Calculated properties

formula & system & theory & remark & result \\
\hline
Si(100)-(2×1), with one Br on each dimer atom & one impact of a neutral 75 eV Ar atom, incident along the normal, aimed at a point 0.1 Å from the highest atom, which is Br, on a line that passes 0.10 Å from Br 2.1 Å above the top and 0.70 Å from Si at the top, slab at 0 K, depths below the host's highest atom, negative above it & r²SCAN molecular dynamics & one trajectory, not a mean & E$_{kin}$,slab(t = 25 fs) 54.38 eV; E$_{kin}$,slab(t = 33.2 fs) 58.16 eV; E$_{kin}$,slab(t = 42.1 fs) 55.08 eV; E$_{kin}$,slab(t = 83.1 fs) 33.79 eV; E$_{kin}$,slab(t = 544.6 fs) 13.05 eV \\
freestanding monolayer h-BN & one impact of a neutral 25 eV Ar atom, impinging along the normal, aimed 0.1 Å from the highest B, with the line 0.10 Å from an B atom and 1.38 Å from an N atom at the top, surface at 0 K, depths below the host's highest atom (above it negative) & r²SCAN molecular dynamics & one trajectory, not a mean & E$_{kin}$,slab(t = 1.2 fs) 0.00 eV; E$_{kin}$,slab(t = 7.1 fs) 0.00 eV; E$_{kin}$,slab(t = 13 fs) 0.02 eV; E$_{kin}$,slab(t = 19.1 fs) 0.51 eV; E$_{kin}$,slab(t = 24.4 fs) 4.80 eV; E$_{kin}$,slab(t = 32.8 fs) 13.01 eV \\
clean m-HfO$_{2}$($\bar{1}$11) & one impact of a neutral 50 eV Kr atom, normally incident, aimed 0.80 Å from O at depth 1.2 Å and 1.59 Å from Hf at depth 1.2 Å, substrate temperature 0 K, depths relative to the highest substrate atom, negative above it & r²SCAN molecular dynamics & one trajectory, not a mean & E$_{kin}$,slab(t = 534.1 fs) 9.78 eV \\
β-Si3N4(0001) with 6.0 NH2 and 6.0 NH per nm², after 4.0 exchanges per nm² of NH2 for F & one impact of a neutral 25 eV Ar atom, incident along the normal, on a line that passes 1.43 Å from F 0.2 Å below the top and 1.64 Å from H 0.8 Å below the top, slab at 0 K, depths below the host's highest atom, negative above it & r²SCAN molecular dynamics & one trajectory, not a mean & E$_{kin}$,slab(t = 41.9 fs) 11.78 eV; E$_{kin}$,slab(t = 64.4 fs) 6.01 eV; E$_{kin}$,slab(t = 120.1 fs) 8.14 eV; E$_{kin}$,slab(t = 165.5 fs) 10.19 eV; E$_{kin}$,slab(t = 202.3 fs) 6.31 eV; E$_{kin}$,slab(t = 237 fs) 7.09 eV \\